First-principles data

1. YSbS3 (P21/m), Sb on S's site, site 2e at 0.46 0.25 0.33: r²SCAN+rVV10 with HSE06 band edges (1+/1−) thermodynamic transition level above the valence band edge 0.83 eV, (1+/1−) thermodynamic transition level below the conduction band edge 0.56 eV
2. m-HfO2, Ti–vacancy complex (TiHf–VHf): HSE (remark: Ti_Hf–v_Hf(-4) may not be converged; Ti_Hf–v_Hf can rearrange into a lower defect) spin magnetic moment in the -4 charge state 0 μB